Rh$_3$PtAl$_4$ (110) surface (P4/mmm), 10.4 Å film / rMS-RPBEl / work function 4.70 eV
double perovskite WCdBa2O6, Li atom occupying a Cd lattice site, 1 in 4 / r2SCAN+D3(BJ) (remark: doubtful) / substitution energy 0.32 eV
Ta$_2$Pd (001) surface (P4/nmm), 9.3 Å film / r2SCAN meta-GGA / work function 4.30 eV
Nb$_7$C$_3$N$_4$ (P$\bar{6}$m2), boron atom occupying a carbon lattice site ($\mathrm{B_{C}}$) (site 2 of 2), 16.7% B / DFT (PBEsol) / density of states within about 0.4 eV of the Fermi level 0.474 states/eV per atom
Mg$_2$B (P$\bar{3}$m1) / HSE06 hybrid DFT / formation energy -0.05 eV per atom
LiAgAl$_2$Se$_4$ (I$\bar{4}$2m), neutral silver antisite on the aluminum site ($\mathrm{Ag_{Al}}$), 40-atom cell, from the pure elements / AM05 (remark: doubtful: it includes the strain energy of another functional's geometry) / formation energy 3.13 eV
Y$_3$Ag$_2$In (P4/mmm) / DFT-LDA / theoretical band gap 0.00 eV
Ca4Zr3TaN8 (R-3m), P substituting for N (next to 3 Ca and 3 Zr), 1 in 16 / DFT (PBEsol) / density of states within about 0.4 eV of the Fermi level 0.137 states/eV per atom
YPtSi (Pnma), hafnium atom occupying an yttrium lattice site ($\mathrm{Hf_{Y}}$), 1 in 8 / optB88-vdW (remark: doubtful: it includes the strain energy of another functional's geometry) / substitution energy 0.66 eV
ordered Mg$_{0.375}$Cd$_{0.125}$Zn$_{0.5}$O (P3m1), neutral zinc antisite on the magnesium site ($\mathrm{Zn_{Mg}}$) (site 2 of 3), 48-atom cell, from the pure elements / r2SCAN meta-GGA / formation energy 2.43 eV
Ni3Si4 (C2/m), (010) surface, 9.0 Å film / HSE06 hybrid DFT (remark: doubtful: it includes the strain energy of another functional's geometry) / surface energy 1.81 J/m²
MgPd$_5$Al$_2$ (Fmmm) / DFT (PBEsol) / volume 14.5 Å³ per atom